DFT results

| Compound | Space group | Case | Method | Remark | Result |
|---|---|---|---|---|---|
| Mg2Sc3Pd4 | P-3m1 | - | WC | - | DOS near E_F (about ±0.2 eV) 0.754 states/eV per atom |
| Ta2WMo6 intermetallic | #12 | - | PBEsol | - | DOS near E_F (about ±0.2 eV) 0.497 states/eV per atom; G_Hill 121.8 GPa; aggregate Young's modulus Y (VRH) 317.9 GPa; isotropic Poisson ratio (VRH) 0.304; longitudinal wave velocity of the polycrystalline aggregate 5.754 km/s; transverse acoustic velocity v_T in polycrystalline form 3.051 km/s |
| YPt2Al | R-3m | (11-20) surface, 8.7 Å film | HSE06 | - | DOS near E_F (about ±0.2 eV) 0.463 states/eV per atom |
| Ru2RhAl3 | P4/mmm | (110) surface, 8.4 Å film | WC | - | DOS near E_F (about ±0.2 eV) 0.730 states/eV per atom |
| V5GaAl2 | I4/mmm | (100) surface, 3.7 Å film | BEEF-vdW | - | DOS near E_F (about ±0.2 eV) 1.286 states/eV per atom |
| hafnium platinum silicide (HfPt2Si2) | #139 | - | HSE06 | - | DOS near E_F (about ±0.2 eV) 0.411 states/eV per atom |
| L12 AgCu3 | Pm-3m | (111) surface, 6.4 Å film | WC | doubtful: the k-mesh, or the interpolation on it, may be too coarse | DOS near E_F (about ±0.2 eV) 0.581 states/eV per atom |
| SrZnGa intermetallic | #44 | (100) slab, 4.6 Å slab | PBEsol | - | DOS near E_F (about ±0.2 eV) 0.718 states/eV per atom |
| Ca3Sn intermetallic | #176 | - | r2SCAN | - | DOS near E_F (about ±0.2 eV) 0.308 states/eV per atom |
| La3Pd intermetallic | - | (100)-cut slab, thickness ~7 Å, Y replacing the outermost La atoms | vdW-DF-cx | - | DOS near E_F (about ±0.2 eV) 1.200 states/eV per atom |
| Mg4In3Ga2 | C2/m | (001) surface, 8.9 Å film | MS-B86bl | doubtful | DOS near E_F (about ±0.2 eV) 0.528 states/eV per atom |
| RuCo2Al intermetallic | - | (110)-cut slab, thickness ~8 Å, Pt replacing the outermost Al atoms | r2SCAN | - | DOS near E_F (about ±0.2 eV) 0.685 states/eV per atom; spin polarization around the Fermi energy -46.31 %; largest on-site spin moment 1.961 μ_B |